Simulation summary

r²SCAN run on Nb2Mo in I4/mmm, (001) surface, 9.7 Å film finished: work function = 3.77 eV
r²SCAN run on intermetallic V₂MnRu₃(101) surface in P4/mmm, No. 123, 11.3 Å film (remark: not the ground state; doubtful) finished: work function = 3.90 eV
r²SCAN run on molybdenum carbide (Mo₂C) in P-31m, No. 162, (10-10)-oriented surface, 18.0 Å film finished: work function = 4.40 eV; vs measured: Mo2C (phase not stated): work function 4.74 eV
r²SCAN run on Ge2Si2C in Cm, (010) surface, 5.4 Å film finished: work function = 5.20 eV